Calculated properties

At the DFT (PBE) level, the orthorhombic GeSc2SeTe3(100) surface [Imm2] (d_slab = 8.7 Å) shows an ionization energy of 4.67 eV.